Simulation summary

Formula & Method & Remark & Binding energy Eb (isolated defects minus complex) for neutral defects [eV] \\
\hline
N_S–V_S complex with both defects in the same S plane of free-standing monolayer 2H-WS₂ & r2SCAN+rVV10 & not checked against measurements & 0.05 \\